DFT results

| Compound | Space group | Case | Functional | Result |
|---|---|---|---|---|
| Gd-Ni compound GdNi₅ | P6/mmm | uniaxial strain ∥ [11-20]: -3% | MACE-MPA-0 (machine-learned potential) | energy relative to the unstrained structure 7.139 meV/atom; applied uniaxial stress (σ > 0 for tension) -5.570 GPa |
| CdHg4Te5 | I-4m2 | +0.75% biaxial strain in the (100) plane | PET-OMat-S+D3(BJ) (machine-learned potential) | energy relative to the unstrained structure 0.814 meV/atom; average in-plane stress (tensile positive) 0.487 GPa |
| anatase titanium dioxide | - | uniaxial strain ∥ [110]: +1% | GGA-PBE | energy relative to the unstrained structure 0.527 meV/atom; applied uniaxial stress (σ > 0 for tension) 1.601 GPa |
| Mn-Fe-Ni compound Mn₃FeNi₄ | P4/mmm | -2% (001) biaxial strain | PET-OMat-S (machine-learned potential) | energy relative to the unstrained structure 2.223 meV/atom; average in-plane stress (tensile positive) -1.421 GPa |